Simulation summary

r2SCAN+D3(BJ) predicts that a free-standing 2D crystal of Sn3Zr2S5Se5 (space group Cm) (1 layer thick) has a formation energy of -0.87 eV per atom. r²SCAN gives MoCrAs3P (space group Cm) a formation energy of -0.22 eV per atom. PET-OMat-S+D3(BJ) (machine-learned potential) predicts that Rb6Na2Au4BiSb3 (space group Cm) has a formation energy of -0.40 eV per atom. PET-OMat-S (machine-learned potential) gives NiZr2AsP (space group P6_3/mmc) a formation energy of -1.17 eV per atom. optB88-vdW predicts that MnCu2AgSe4 (space group I-42m) (remark: doubtful: it includes the strain energy of another functional's geometry) has a formation energy of -0.18 eV per atom. HSE06 predicts that Pt5Cr (space group P4/mmm) (remark: doubtful: it includes the strain energy of another functional's geometry) has a formation energy of -0.17 eV per atom. BEEF-vdW gives Ga2Mg3Bi3 (space group Fmmm) a formation energy of -0.01 eV per atom. MACE-MPA-0 (machine-learned potential) gives NiMn3Se6 (space group R-3) a formation energy of -0.45 eV per atom. PBEsol predicts that CrFe3Co8 (space group Cm) (remark: doubtful) has a formation energy of 0.04 eV per atom. PBEsol predicts that In3Os (space group P4_2/mnm) has a formation energy of 0.02 eV per atom. rSCAN gives Fe14CoNi (space group I4/mmm) a formation energy of -0.06 eV per atom. r²SCAN gives La2Sb4O8BrCl (space group I4/mmm) a formation energy of -2.16 eV per atom. PET-MAD-S 1.6 (machine-learned potential) gives Cd3ZnSe4 (space group Amm2) a formation energy of -0.73 eV per atom. PBEsol predicts that AlCsH2 (space group Cmcm) has a formation energy of -0.20 eV per atom. PET-OMat-S (machine-learned potential) predicts that MnTiSb (space group P6_3/mmc) has a formation energy of -0.21 eV per atom. PBEsol gives AlIr2W (space group P4/mmm) a formation energy of -0.61 eV per atom. r²SCAN predicts that Ni3Pt4CoFe (space group Cm) (remark: doubtful: it includes the strain energy of another functional's geometry) has a formation energy of -0.17 eV per atom. SevenNet-l3i5 (machine-learned potential) predicts that Ca3InN3 (space group Cmcm) has a formation energy of -0.62 eV per atom. PET-OMat-S (machine-learned potential) gives GaPtZr4 (space group P4/mcc) a formation energy of -0.63 eV per atom. r2SCAN+rVV10+SOC predicts that Mo4S2Te3Se3 (space group Pm) has a formation energy of -0.63 eV per atom. PBEsol predicts that GaCu8Si2 (space group Immm) has a formation energy of -0.08 eV per atom. r2SCAN+D3(BJ)-ATM+SOC gives Rh6Ta7 (space group R-3m) (remark: doubtful: it includes the strain energy of another functional's geometry) a formation energy of -0.45 eV per atom. PBEsol predicts that Ga4AlMn3Co8 (space group Pm-3m) has a formation energy of -0.29 eV per atom. r2SCAN+SOC predicts that RbBiF6 (space group R-3) has a formation energy of -2.33 eV per atom.